First-principles data

With r2SCAN meta-GGA, we obtain for an O atom (bonded to 1 In, 1 Ga and 2 Zn; 3.43 Å from the defect) at an O vacancy (charge +2; the missing O was bonded to 4 Zn; nearest metals Zn at 1.9 Å, Zn at 2.0 Å, Zn at 2.2 Å, Zn at 2.5 Å and Zn at 3.4 Å) in amorphous In-Ga-Zn-O (In:Ga:Zn = 1:1:4) (remark: not checked against measurements; a learned potential made the glass; includes a lasting rearrangement of the glass; without the cell's charged background, about 0.2 eV higher per unit of positive charge; with the core hole its sign may differ) an initial-state O 1s core-level binding energy shift relative to the O average in the defect-free film of 0.28 eV and a ΔEB(O 1s, initial state) with respect to the same site in the defect-free cell of 0.01 eV.
Calculations on an O atom (neighbours Zn at 1.92 Å (which has 4 O), Zn at 1.94 Å (4 O), Zn at 1.98 Å (4 O); 2.41 Å from the defect) at interstitial H (charge -1; as H on metal; nearest metals Zn at 1.7 Å, Zn at 1.7 Å, Zn at 2.2 Å, Zn at 2.8 Å and Zn at 3.4 Å) in amorphous Ga-Zn mixed oxide with a molar Ga-to-Zn ratio of 1:5 with r2SCAN meta-GGA (remark: not checked against measurements; a learned potential made the glass; usually not the lowest form at this charge; without the cell's charged background, about 0.2 eV higher per unit of positive charge; with the core hole its sign may differ) yield an initial-state O 1s core-level binding energy shift relative to the O average in the defect-free film of -0.70 eV and a ΔEB(O 1s, initial state) with respect to the same site in the defect-free cell of -0.77 eV.
Calculations on an O atom (neighbours Ga at 1.92 Å (which has 5 O), In at 2.08 Å (4 O), Zn at 2.09 Å (5 O), In at 2.22 Å (6 O)) in amorphous In-Ga-Zn-O (In:Ga:Zn = 3:1:1) (undefected host, quenched structure no. 8) with r2SCAN meta-GGA (remark: not checked against measurements; a learned potential made the glass) yield an initial-state O 1s core-level binding energy shift relative to the O average in the defect-free film of 0.53 eV.
With r2SCAN meta-GGA, we obtain for an O atom (bonded to 1 In and 2 Ga; 3.36 Å from the defect) at interstitial H (charge +1; as a hydroxyl; nearest metals In at 2.4 Å, In at 2.4 Å, In at 2.7 Å, Ga at 2.7 Å and Ga at 2.9 Å) in amorphous In-Ga oxide (In:Ga = 2:1) (remark: not checked against measurements; a learned potential made the glass; without the cell's charged background, about 0.2 eV higher per unit of positive charge; with the core hole its sign may differ) an initial-state O 1s core-level binding energy shift relative to the O average in the defect-free film of -0.12 eV and a ΔEB(O 1s, initial state) with respect to the same site in the defect-free cell of 0.02 eV.
Calculations on an O atom (bonded to 1 In, 1 Ga and 2 Zn; 3.24 Å from the defect) at an O vacancy (charge +2; the missing O was bonded to 2 In and 1 Ga; nearest metals Ga at 2.3 Å, In at 2.5 Å, Zn at 2.6 Å, In at 2.9 Å and Zn at 3.2 Å) in InGaZnO₄ (amorphous, quench rate = 3 K/ps) with r2SCAN meta-GGA (remark: not checked against measurements; a learned potential made the glass; includes a lasting rearrangement of the glass; without the cell's charged background, about 0.2 eV higher per unit of positive charge; with the core hole its sign may differ) yield an initial-state O 1s core-level binding energy shift relative to the O average in the defect-free film of 0.41 eV and a ΔEB(O 1s, initial state) with respect to the same site in the defect-free cell of 0.55 eV.
Calculations on an O atom (bonded to 2 In and 2 Zn; 2.52 Å from the defect) at interstitial H (charge -1; as a hydroxyl; nearest metals Zn at 2.1 Å, Zn at 2.3 Å, Zn at 2.4 Å, In at 2.5 Å and In at 2.7 Å) in amorphous In-Ga-Zn-O (In:Ga:Zn = 2:1:3) with r2SCAN meta-GGA (remark: not checked against measurements; a learned potential made the glass; the structure isn't a minimum in HSE06; metals trap two of the electrons, and in HSE06 such forms are almost never as stable as charge +1; includes a lasting rearrangement of the glass; without the cell's charged background, about 0.2 eV higher per unit of positive charge; with the core hole its sign may differ) yield an initial-state O 1s core-level binding energy shift relative to the O average in the defect-free film of -0.12 eV and a ΔEB(O 1s, initial state) with respect to the same site in the defect-free cell of -0.28 eV.
Calculations on an O atom (bonded to 3 In and 1 Zn; 2.37 Å from the defect) at an O vacancy holding one H (charge -1; as H on metal; the missing O was bonded to 2 In, 1 Ga and 1 Zn; nearest metals Zn at 1.8 Å, Ga at 2.0 Å, In at 2.2 Å, In at 2.6 Å and In at 3.3 Å) in amorphous In-Ga-Zn-O (In:Ga:Zn = 3:2:1) with r2SCAN meta-GGA (remark: not checked against measurements; a learned potential made the glass; it may ionize in a larger cell; metals trap two of the electrons, and in HSE06 such forms are almost never as stable as charge +1; includes a lasting rearrangement of the glass; without the cell's charged background, about 0.2 eV higher per unit of positive charge; with the core hole its sign may differ) yield an initial-state O 1s core-level binding energy shift relative to the O average in the defect-free film of 0.30 eV and a ΔEB(O 1s, initial state) with respect to the same site in the defect-free cell of -0.11 eV.
Calculations on an O atom (bonded to 3 In and 1 Zn; 3.03 Å from the defect) at an O vacancy (charge +2; the missing O was bonded to 4 In; nearest metals In at 2.3 Å, In at 2.4 Å, In at 2.5 Å, In at 2.8 Å and Zn at 3.4 Å) in amorphous In-Zn mixed oxide with a molar In-to-Zn ratio of 2:1 with r2SCAN meta-GGA (remark: not checked against measurements; a learned potential made the glass; without the cell's charged background, about 0.2 eV higher per unit of positive charge; with the core hole its sign may differ) yield an initial-state O 1s core-level binding energy shift relative to the O average in the defect-free film of 0.17 eV and a ΔEB(O 1s, initial state) with respect to the same site in the defect-free cell of 0.17 eV.